Calculated properties

According to Stillinger-Weber (force field), a sheet of MoTe2 (biaxial strain ε∥ = +2%) has a lowest optical phonon at the zone centre (negative if imaginary) of 117.0 cm⁻¹. At the r2SCAN level, AuFeZr2F11 in C2/m shows a largest spin moment on one atom of 3.730 μB.